We ran PBEsol on the band of the torsion of OH bonded to Si (one mode per cell) at the reacting site after the step O-H* + Hf(MeCp)2Me(OMe) → O-Hf(MeCp)Me(OMe)* + MeCpH on OH-terminated α-cristobalite SiO2(101) with 4.9 single Si-OH groups per nm² (cell area 1.6 nm²) (remark: not checked against measurements; the product may have lower forms; rough, from few k-points) and found that its in-plane infrared intensity Ix + Iy per cell is 32 km/mol.